{"formula": "Rh solute at the Σ13 (431)/[-111] symmetrical tilt grain boundary of bcc Mo", "case": "1.01 nm² per solute atom", "xc": "RPBE", "remark": "the same calculation in r2SCAN missed its lab check", "energy change on moving the solute from a substitutional site in bulk Mo to the most stable segregation site [eV]": -0.92}